{"compound": "CH₃-functionalized a-SiO₂ with 4.1 Si-CH₃ sites per nm²", "system": "reacted OH (bonded to the surface, from which CH3 came loose), coverage 0.69 per nm²", "method": "r2SCAN on r2SCAN+rVV10 geometries", "remark": "one small patch, and a learned potential made the glass; other products may be lower", "vacuum-level shift upon adsorption (vs. the adsorbate-free surface) [eV]": -0.08}